| crystal | space group | functional | remark | enthalpy of formation [eV/atom] |
|---|---|---|---|---|
| Ga2Al3Sb2P3 | Cm | MS2 | doubtful: it includes the strain energy of another functional's geometry | -0.42 |
| SnGe5Se3Te2S | Cm | PET-OMat-S (machine-learned potential) | - | -0.20 |
| Hf4MoPd3 | P4/mmm | PBEsol | - | -0.52 |
| Sb2CrS6 | C2/m | rVV10 | - | -0.40 |